Computed values

- amorphous InGaZnO4 of low density (4.75 g/cm³), In atom (bonded to 5 O at 2.03 to 2.40 Å), defect-free, quenched sample 1: LAK on r2SCAN geometries (remark: such values missed their lab check, which had only other elements; a learned potential made the glass) quadrupole coupling C_Q of ¹¹⁵In 314 MHz